Sr2SnPbSi in Pm, monoclinic, biaxially strained by -2.4% in the (010) plane / optB88-vdW / volume 31.2 Å3/atom
Cd3Ag3Al2 in P-62m, hexagonal / r2SCAN / D(E) averaged from about 0.2 eV below to about 0.2 eV above E_F 0.273 states/eV per atom
Zr5Cd in Cmmm, orthorhombic / r2SCAN / lowest optical-branch frequency at the BZ center (negative for an imaginary mode) 100.6 cm-1
Ba2YSbO6 in R-3, rhombohedral, in the unit cell of Ba2BiSbO6 / GAM (remark: doubtful) / theoretical band-gap energy 3.15 eV